Computed values

## Fe-on-Ga substitutional defect near the amorphous Al$_{2}$O$_{3}$/amorphous InGa$_{3}$Zn$_{2}$O$_{8}$ heterointerface, distance to interface 1 = 0.4 Å, in a-InGa$_{3}$Zn$_{2}$O$_{8}$, O coordination number 4
r²SCAN results
remark: one site in one model; shallow levels aren't counted; includes a wider rearrangement of the stack
stable charge state q at E$_{F}$ = E$_{V}$ (amorphous InGa$_{3}$Zn$_{2}$O$_{8}$): 3 e
most stable charge state when E$_{F}$ lies at the CBM of a-InGa$_{3}$Zn$_{2}$O$_{8}$: 0.00 e